Formula, Space group, Case, Functional, DOS within ~0.4 eV of E_F [states/eV per atom]
IrTi₃O, I4/mcm, "Sb_Ir, substituted fraction x = 1/8", r2SCAN, 0.755